Computed values

| Formula | System | Functional | Remark | net Mo deposition per ALD cycle at 100 °C [atoms/nm²] | net Si deposition per ALD cycle at 100 °C [atoms/nm²] |
|---|---|---|---|---|---|
| MoSi2 growth on Si-terminated h-MoSi2(10-11) by thermal ALD with sequential MoOCl4 and SiH3N(CH3)2 pulses | doses: 10 Pa for 2 s then 100 Pa for 10 s, with 5 s purges | a mean-field microkinetic model on rev-vdW-DF2 (worse than guessing on published processes) | this model missed its lab check; some by-products' volatility is assumed; saturation is unsure, as dense layers rebuild the surface; no growth of MoSi2, with solid C favoured; that may be false, as this functional puts deposition too far uphill; not yet steady | 0.00 | 0.00 |